Calculated properties

We ran HSE06 with spin-orbit coupling on triclinic Al2BiSbP2TeS8 (space group No. 1) and found that its spin splitting at the conduction edge in HSE06 is 398 meV, its valley splitting of the valence edge in HSE06 is 0.000 meV and its excess of the least direct gap over the band gap with spin-orbit coupling in HSE06 is 0.20 eV.

When orthorhombic AlOsP (space group No. 41) is calculated with HSE06 with spin-orbit coupling, the spin splitting at the conduction edge in HSE06 is 4 meV, the linear coefficient of the conduction edge's spin splitting in HSE06 is 0.24 eV Å, the share of Rashba's pattern in the conduction edge's spins in HSE06 is 13 %, the share of the conduction edge's spins on one axis in HSE06 is 84 %, the overall share of the conduction edge's spins on one axis in HSE06 is 83 % and the valley splitting of the valence edge in HSE06 is 0.000 meV.

When orthorhombic AlHgSbTe (space group No. 25) is calculated with HSE06 with spin-orbit coupling, the spin splitting at the conduction edge in HSE06 is 54 meV, the linear coefficient of the conduction edge's spin splitting in HSE06 is 2.91 eV Å, the share of Rashba's pattern in the conduction edge's spins in HSE06 is 49 %, the share of the conduction edge's spins on one axis in HSE06 is 100 %, the overall share of the conduction edge's spins on one axis in HSE06 is 100 % and the valley splitting of the valence edge in HSE06 is 0.000 meV.

When triclinic Sn3Al4BiP4S20Br (space group No. 1) is calculated with HSE06 with spin-orbit coupling, the spin splitting at the conduction edge in HSE06 is 280 meV, the valley splitting of the valence edge in HSE06 is 0.000 meV and the excess of the least direct gap over the band gap with spin-orbit coupling in HSE06 is 0.11 eV.

We ran HSE06 with spin-orbit coupling on monoclinic AuBiPb3S5 (space group No. 8) and found that its spin splitting at the conduction edge in HSE06 is 259 meV, its share of Rashba's pattern in the conduction edge's spins in HSE06 is 49 %, its share of the conduction edge's spins on one axis in HSE06 is 100 %, its overall share of the conduction edge's spins on one axis in HSE06 is 91 %, its valley splitting of the valence edge in HSE06 is 0.000 meV and its excess of the least direct gap over the band gap with spin-orbit coupling in HSE06 is 0.07 eV.

We ran HSE06 with spin-orbit coupling on rhombohedral ZrBiYO4Se (space group No. 160) and found that its spin splitting at the conduction edge in HSE06 is 641 meV, its band gap with spin-orbit coupling in HSE06 is 2.41 eV, its spin splitting at the valence edge in HSE06 is 0.000 meV, its linear coefficient of the valence edge's spin splitting in HSE06 is 0.00 eV Å, its excess of the least direct gap over the band gap with spin-orbit coupling in HSE06 is 0.33 eV and its valley splitting of the valence edge in HSE06 is 0.000 meV.